formula  space group  functional  result
Ba₄CaSn₃O₁₂ (barium calcium tin oxide)  #229  r2SCAN  N(EF) with SOC 0.50 per eV per atom
La2Pd5Zn5  Pmmm  r2SCAN  hyperbolic window width 0.00 eV; mean interband ε″ (800–2500 nm) 34
Ti₅Bi₂As₂ (titanium bismuth arsenide)  #64  r2SCAN  average Bader volume of Ti 11.9 Å³; average Bader volume of Bi 33.4 Å³; average Bader volume of As 22.7 Å³
C₆H₄N₂O₆  #14  r2SCAN+rVV10  electron effective mass along the b axis 5.4 m0; effective mass mn* for electrons 12° away from the c axis 29 m0